DFT results

Q: What does HSE06 on r2SCAN geometries give for an O atom (bonded to 4 In at 2.13 to 2.30 Å) in non-crystalline In2O3 (quenched structure 4, no defects) (remark: such values missed their lab check; a learned potential made the glass)?
A: The quadrupole coupling C_Q of ¹⁷O is -1.87 MHz.

Task: estimate the r2SCAN result for an O atom (bonded to 1 In, 2 Ga and 1 Zn at 1.96 to 2.29 Å) in non-crystalline InGaZnO4 (quenched structure 4, no defects) (remark: such values missed their lab check; a learned potential made the glass; the sign means little, as η is near 1).
Answer: quadrupole coupling C_Q of ¹⁷O -2.04 MHz and field-gradient asymmetry η 0.95

Q: What does r2SCAN give for an O atom (bonded to 1 In, 1 Ga and 2 Zn; 2.82 Å from the defect) at an O vacancy holding two H (charge 0; as two H on metals; the missing O was bonded to 1 In, 1 Ga and 2 Zn; nearest metals Ga at 1.8 Å, Zn at 1.8 Å, Zn at 2.5 Å, In at 2.9 Å and Zn at 3.5 Å) in amorphous In-Ga-Zn oxide (In:Ga:Zn = 1:3:6) (remark: such values missed their lab check; a learned potential made the glass; includes a lasting rearrangement of the glass)?
A: The quadrupole coupling C_Q of ¹⁷O is 2.65 MHz and the field-gradient asymmetry η is 0.57.

Task: estimate the r2SCAN with semicore states result for an O atom (bonded to 2 In and 2 Zn at 2.02 to 2.14 Å) in amorphous In-Zn oxide (In:Zn = 1:2) (defect-free, quenched sample 1) (remark: such values missed their lab check; a learned potential made the glass).
Answer: quadrupole coupling C_Q of ¹⁷O -1.82 MHz

Task: estimate the HSE06 on r2SCAN geometries result for an O atom (neighbours In at 2.06 Å (which has 6 O), In at 2.09 Å (5 O), In at 2.11 Å (6 O); 2.67 Å from the defect) at an O vacancy holding one H (charge -1; as H on metal; the missing O was bonded to 3 In; nearest metals In at 1.9 Å, In at 2.0 Å, In at 2.4 Å, In at 2.7 Å and Zn at 4.0 Å) in amorphous oxide of In and Zn in the atomic ratio 5:1 (remark: such values missed their lab check; a learned potential made the glass; the structure isn't a minimum in HSE06; it may ionize in a larger cell; metals trap two of the electrons, and in HSE06 such forms are almost never as stable as charge +1).
Answer: quadrupole coupling C_Q of ¹⁷O 4.09 MHz and field-gradient asymmetry η 0.56

Q: What does LAK on r2SCAN geometries give for an O atom (bonded to 1 In and 3 Zn; 3.86 Å from the defect) at an O vacancy holding two H (charge +2; as one H on metal and a hydroxyl; the missing O was bonded to 2 In and 1 Ga; nearest metals Ga at 1.8 Å, In at 2.2 Å, In at 2.4 Å, Ga at 3.4 Å and Zn at 3.5 Å) in amorphous 3:1:2 indium-gallium-zinc oxide (remark: such values missed their lab check; a learned potential made the glass; the sign means little, as η is near 1)?
A: The quadrupole coupling C_Q of ¹⁷O is -2.59 MHz.

Q: What does r2SCAN give for an O atom (bonded to 3 In and 1 Zn; 3.21 Å from the defect) at an O vacancy holding one H (charge +1; as H on metal; the missing O was bonded to 2 In and 1 Zn; nearest metals In at 2.1 Å, In at 2.1 Å, Zn at 2.2 Å, In at 3.2 Å and Zn at 3.2 Å) in amorphous 5:1:3 indium-gallium-zinc oxide (remark: such values missed their lab check; a learned potential made the glass)?
A: The quadrupole coupling C_Q of ¹⁷O is 3.33 MHz and the field-gradient asymmetry η is 0.74.

Q: What does LAK on r2SCAN geometries give for an O atom (bonded to 1 In, 2 Ga and 1 Zn; 2.94 Å from the defect) at interstitial H (charge -1; as H on metal; nearest metals In at 1.9 Å, In at 1.9 Å, Zn at 3.5 Å, Zn at 3.5 Å and In at 3.6 Å) in amorphous 4:2:3 indium-gallium-zinc oxide (remark: such values missed their lab check; a learned potential made the glass; usually not the lowest form at this charge; includes a lasting rearrangement of the glass)?
A: The quadrupole coupling C_Q of ¹⁷O is -1.58 MHz.

Task: estimate the HSE06 on r2SCAN geometries result for an O atom (bonded to 2 In, 1 Ga and 1 Zn; 2.77 Å from the defect) at interstitial H (charge -1; as H on metal; nearest metals Zn at 1.7 Å, Zn at 1.7 Å, In at 2.7 Å, In at 3.2 Å and Zn at 3.4 Å) in amorphous 2:1:2 indium-gallium-zinc oxide (remark: such values missed their lab check; a learned potential made the glass; usually not the lowest form at this charge; the sign means little, as η is near 1).
Answer: quadrupole coupling C_Q of ¹⁷O -1.69 MHz

Task: estimate the HSE06 on r2SCAN geometries result for an O atom (bonded to 1 In and 4 Zn; 2.92 Å from the defect) at an O vacancy holding one H (charge +1; as H on metal; the missing O was bonded to 2 In and 2 Zn; nearest metals Zn at 1.8 Å, In at 2.2 Å, In at 2.4 Å, Zn at 2.6 Å and Zn at 3.0 Å) in amorphous In-Zn oxide (In:Zn = 1:3) (remark: such values missed their lab check; a learned potential made the glass).
Answer: quadrupole coupling C_Q of ¹⁷O 2.34 MHz

Task: estimate the LAK on r2SCAN geometries result for an O atom (bonded to 1 In, 1 Ga and 2 Zn at 1.89 to 2.33 Å) in amorphous 2:2:1 indium-gallium-zinc oxide (quenched structure 2, no defects) (remark: such values missed their lab check; a learned potential made the glass).
Answer: quadrupole coupling C_Q of ¹⁷O 1.78 MHz

Task: estimate the r2SCAN result for an O atom (bonded to 4 In; 3.39 Å from the defect) (the higher in coupling of 2 such) at an O vacancy (charge 0; the missing O was bonded to 3 In; nearest metals In at 1.7 Å, In at 2.1 Å, In at 2.1 Å, In at 3.1 Å and In at 3.6 Å) in amorphous In-Ga-Zn oxide (In:Ga:Zn = 10:1:1) (remark: such values missed their lab check; a learned potential made the glass; the sign means little, as η is near 1).
Answer: quadrupole coupling C_Q of ¹⁷O -1.77 MHz and field-gradient asymmetry η 0.98

Q: What does HSE06 on r2SCAN geometries give for an O atom (bonded to 3 Zn; to 4 Zn without the defect; 1.61 Å from the defect) at an O vacancy holding one H (charge +1; as H on metal; the missing O was bonded to 4 Zn; nearest metals Zn at 2.1 Å, Zn at 2.3 Å, Zn at 2.4 Å, Zn at 2.6 Å and Zn at 3.3 Å) in amorphous 1:1:4 indium-gallium-zinc oxide (remark: such values missed their lab check; a learned potential made the glass; includes a lasting rearrangement of the glass)?
A: The quadrupole coupling C_Q of ¹⁷O is 4.44 MHz.

Task: estimate the LAK on r2SCAN geometries result for an O atom (neighbours Ga at 1.82 Å (which has 4 O), In at 2.08 Å (5 O), In at 2.13 Å (5 O); 2.39 Å from the defect) at an O vacancy (charge +2; the missing O was bonded to 4 In; nearest metals In at 2.4 Å, In at 2.5 Å, In at 2.6 Å, In at 3.1 Å and In at 3.2 Å) in amorphous In-Ga oxide (In:Ga = 3:1) (remark: such values missed their lab check; a learned potential made the glass; includes a lasting rearrangement of the glass).
Answer: quadrupole coupling C_Q of ¹⁷O 4.63 MHz and field-gradient asymmetry η 0.17

Q: What does r2SCAN give for an O atom (bonded to 2 In and 1 Ga at 1.92 to 2.24 Å) in amorphous oxide of In and Ga in the atomic ratio 1:1 (quenched structure 1, no defects) (remark: such values missed their lab check; a learned potential made the glass)?
A: The quadrupole coupling C_Q of ¹⁷O is 3.76 MHz and the field-gradient asymmetry η is 0.26.

Q: What does r2SCAN with semicore states give for an O atom (bonded to 2 In, 1 Ga and 1 Zn at 1.89 to 2.40 Å) in amorphous 4:1:1 indium-gallium-zinc oxide (quenched structure 3, no defects) (remark: such values missed their lab check; a learned potential made the glass)?
A: The quadrupole coupling C_Q of ¹⁷O is 2.01 MHz.

Q: What does LAK on r2SCAN geometries give for an O atom (bonded to 1 Ga and 2 Zn at 1.80 to 1.96 Å) in amorphous oxide of Ga and Zn in the atomic ratio 1:2 (quenched structure 2, no defects) (remark: such values missed their lab check; a learned potential made the glass)?
A: The quadrupole coupling C_Q of ¹⁷O is 5.33 MHz.

Task: estimate the r2SCAN result for an O atom (bonded to 3 Ga; 3.51 Å from the defect) at interstitial H (charge +1; as a hydroxyl; nearest metals Ga at 2.4 Å, Zn at 2.4 Å, Ga at 2.6 Å, Ga at 3.1 Å and Ga at 3.2 Å) in amorphous Ga-Zn oxide (Ga:Zn = 5:1) (remark: such values missed their lab check; a learned potential made the glass).
Answer: quadrupole coupling C_Q of ¹⁷O 5.24 MHz and field-gradient asymmetry η 0.38

Q: What does r2SCAN give for an O atom (bonded to 1 In, 1 Ga and 1 Zn; 4.00 Å from the defect) at interstitial H (charge -1; as a hydroxyl; nearest metals Zn at 2.4 Å, Zn at 2.5 Å, In at 2.6 Å, In at 2.8 Å and In at 3.0 Å) in amorphous 2:1:1 indium-gallium-zinc oxide (remark: such values missed their lab check; a learned potential made the glass; metals trap two of the electrons, and in HSE06 such forms are almost never as stable as charge +1)?
A: The quadrupole coupling C_Q of ¹⁷O is 4.73 MHz and the field-gradient asymmetry η is 0.58.

Task: estimate the HSE06 on r2SCAN geometries result for an O atom (bonded to 3 In and 1 Zn; 3.97 Å from the defect) at interstitial H (charge -1; as a hydroxyl; nearest metals Ga at 2.4 Å, Zn at 2.5 Å, Zn at 2.5 Å, In at 2.5 Å and Zn at 2.6 Å) in amorphous 2:1:3 indium-gallium-zinc oxide (remark: such values missed their lab check; a learned potential made the glass; it may ionize in a larger cell; metals trap two of the electrons, and in HSE06 such forms are almost never as stable as charge +1; includes a lasting rearrangement of the glass).
Answer: quadrupole coupling C_Q of ¹⁷O 2.02 MHz

Q: What does r2SCAN with semicore states give for an O atom (bonded to 3 Ga at 1.89 to 1.93 Å) in amorphous 1:4:1 indium-gallium-zinc oxide (quenched structure 1, no defects) (remark: such values missed their lab check; a learned potential made the glass)?
A: The quadrupole coupling C_Q of ¹⁷O is 6.57 MHz.

Task: estimate the LAK on r2SCAN geometries result for an O atom (bonded to 2 In and 1 Zn; 3.21 Å from the defect) at an O vacancy (charge +2; the missing O was bonded to 2 In and 2 Zn; nearest metals Zn at 2.2 Å, In at 2.4 Å, In at 2.5 Å, Zn at 2.7 Å and Ga at 3.4 Å) in amorphous 3:1:1 indium-gallium-zinc oxide (remark: such values missed their lab check; a learned potential made the glass).
Answer: quadrupole coupling C_Q of ¹⁷O 4.00 MHz